Computed values

Within r2SCAN, tetragonal Y5RhIn4 (space group P4/mmm, no. 123) is found to have a density of states at the Fermi energy of 0.45 per eV per atom. rhombohedral ZrTi4Se8 (space group R-3m, no. 166) was studied in r2SCAN, where its density of states at the Fermi energy equals 0.49 per eV per atom. tetragonal BaAg6P2 (space group P4/mmm, no. 123) was studied in r2SCAN, where its density of states at the Fermi energy equals 0.24 per eV per atom. Within r2SCAN, Nb2P5 (space group Pnma) is found to have a density of states at the Fermi energy of 0.44 per eV per atom. trigonal Ba2Ag6In (space group P-3m1, no. 164) was studied in r2SCAN, where its density of states at the Fermi energy equals 0.42 per eV per atom. cubic NdAu2In (space group Fm-3m, no. 225) was studied in r2SCAN, where its density of states at the Fermi energy equals 0.37 per eV per atom. Within r2SCAN, Heusler DyPd2In is found to have a density of states at the Fermi energy of 0.48 per eV per atom. monoclinic Y2V4Ga3C3 (space group C2/c, no. 15) was studied in r2SCAN, where its density of states at the Fermi energy equals 0.59 per eV per atom. orthorhombic Ba3TiP3 (space group Cmce, no. 64) was studied in r²SCAN+rVV10, where its density of states at the Fermi energy equals 0.49 per eV per atom. Within r2SCAN, monoclinic Sc2Mg3Ag2 (space group C2/m, no. 12) is found to have a density of states at the Fermi energy of 0.68 per eV per atom. Within r²SCAN+U, monoclinic AgCuO2 (space group P2/m, no. 10) is found to have a density of states at the Fermi energy of 0.34 per eV per atom. Within r²SCAN+rVV10, monoclinic La3SbPN (space group P21/m, no. 11) is found to have a density of states at the Fermi energy of 0.014 per eV per atom. tetragonal Pt4Cu3Sb (space group I4/mmm, no. 139) was studied in r2SCAN, where its density of states at the Fermi energy equals 0.31 per eV per atom. Within r²SCAN+U, Ra2AmWO6 (space group Fm-3m) is found to have a density of states at the Fermi energy of 0.19 per eV per atom. Within r2SCAN, Sc2PdSi (space group Amm2) is found to have a density of states at the Fermi energy of 0.47 per eV per atom. orthorhombic Y3GaSi3 (space group Imm2, no. 44) was studied in r2SCAN, where its density of states at the Fermi energy equals 0.36 per eV per atom. monoclinic Ba2PdIn3 (space group Cm, no. 8) was studied in r2SCAN, where its density of states at the Fermi energy equals 0.28 per eV per atom. Within r2SCAN, tetragonal Ca2Ni3AuGe4 (space group P-4m2, no. 115) is found to have a density of states at the Fermi energy of 0.47 per eV per atom. Within r2SCAN, tetragonal NbRhPt2 (space group P4/mmm, no. 123) is found to have a density of states at the Fermi energy of 0.33 per eV per atom. Within r2SCAN, tetragonal LaHfPd6 (space group P4/mmm, no. 123) is found to have a density of states at the Fermi energy of 0.19 per eV per atom. Within r2SCAN, Mg6Ga2N (space group Fm-3m) is found to have a density of states at the Fermi energy of 0.39 per eV per atom. tetragonal YbCu4Al8 (space group I4/mmm, no. 139) was studied in r2SCAN, where its density of states at the Fermi energy equals 0.24 per eV per atom. tetragonal Ca2YSc (space group P4mm, no. 99) was studied in r2SCAN, where its density of states at the Fermi energy equals 0.95 per eV per atom. Within r2SCAN, Ti6SiAs2 (space group P-62m) is found to have a density of states at the Fermi energy of 0.31 per eV per atom. Within r2SCAN, orthorhombic Ru3Ir5 (space group Pmm2, no. 25) is found to have a density of states at the Fermi energy of 0.93 per eV per atom. Within r²SCAN+rVV10, monoclinic La4AsP2Te (space group P2/m, no. 10) is found to have a density of states at the Fermi energy of 0.27 per eV per atom. monoclinic Ba2InGe2 (space group C2/m, no. 12) was studied in r2SCAN, where its density of states at the Fermi energy equals 0.51 per eV per atom. Within r2SCAN, tetragonal Hf10VSnSb4 (space group I422, no. 97) is found to have a density of states at the Fermi energy of 0.64 per eV per atom. hexagonal Bi2Nb3Se6 (space group P63/mcm, no. 193) was studied in r²SCAN+rVV10, where its density of states at the Fermi energy equals 0.38 per eV per atom. Within r2SCAN, tetragonal TiSnAs (space group P4/nmm, no. 129) is found to have a density of states at the Fermi energy of 0.58 per eV per atom. Within r2SCAN, Ti8CO3 (space group C2/m) is found to have a density of states at the Fermi energy of 0.50 per eV per atom. Within r2SCAN, monoclinic V3Se4 (space group C2/m, no. 12) is found to have a density of states at the Fermi energy of 0.11 per eV per atom.